Simulation summary

Formula  System  Theory  Remark  Infrared intensity per cell for polarization perpendicular to the surface [km/mol]
α-quartz SiO2(0001) with 9.7 geminal silanols per nm²  band of the Si-O stretch of OH bonded to Si (mixed with the motion of the slab's own bonds; the higher in wavenumber of 2 such; one mode per cell) at the reacting site after the step O-H* + SiMe3(NMe2) → O-SiMe3* + HNMe2, cell area 1.4 nm²  rev-vdW-DF2  not checked against measurements; the product may have lower forms  34